| compound | symmetry | system | theory | density of states within about 0.4 eV of the Fermi energy [states/eV per atom] |
|---|---|---|---|---|
| W$_2$Ti | Fd-3m | point defect $\mathrm{Hf_{Ti}}$, 1 in 8 | LDA | 0.542 |
| Ba2LiOsO6 | Fm-3m | neutral Ba vacancy, 40-atom cell | PBEsol | 0.399 |